Computed values

1. free-standing (011) slab of polar orthorhombic (Pca21) ZrO2 with 8 cation layers, polar along c, each face carrying 3 NH3 per 38 Å² surface cell: r2SCAN+rVV10 (remark: not checked against measurements; it may have no barrier to the lower form; only metastable) cation layer 1–2 spacing (numbering from the +P face) 1.520 angstrom, cation layer 2–3 spacing (numbering from the +P face) 1.947 angstrom, cation layer 3–4 spacing (numbering from the +P face) 1.753 angstrom, cation layer 4–5 spacing (numbering from the +P face) 1.856 angstrom, cation layer 5–6 spacing (numbering from the +P face) 1.755 angstrom, cation layer 6–7 spacing (numbering from the +P face) 1.850 angstrom
2. unsupported (011) nanosheet comprising 8 cationic layers of m-HfO2 (P21/c), HF coverage of 3 per 37 Å² on each side: r2SCAN+rVV10 (remark: not checked against measurements) mean interplanar spacing of cation planes 1 and 2 over both film surfaces, indexed from each surface inwards 1.588 angstrom, mean interplanar spacing of cation planes 2 and 3 over both film surfaces, indexed from each surface inwards 2.108 angstrom, mean interplanar spacing of cation planes 3 and 4 over both film surfaces, indexed from each surface inwards 1.564 angstrom, mean interplanar spacing of cation planes 4 and 5 over both film surfaces, indexed from each surface inwards 2.124 angstrom